Computed values

a near-interfacial V_O center in the SiO2 (amorphous)/β-Ga2O3(-201) stack (1.2 Å into the β-Ga2O3 from interface 2, at a site bonded to 3 Ga + 1 Si) was studied in TASK (remark: one site in one model; a metastable level in HSE06; the same calculation in HSE06 missed its lab check), where its transition level above valence band of β-Ga2O3 (+1/0) equals 2.42 eV.
a V_O–N complex near the a-Al2O3/β-Ga2O3(-201) interface (1.1 Å deep, β-Ga2O3 side of interface 1) was studied in TASK (remark: one site in one model; the same calculation in HSE06 missed its lab check), where its transition level above valence band of β-Ga2O3 (+1/0) equals 0.13 eV and its transition level above valence band of β-Ga2O3 (0/-1) equals 2.24 eV.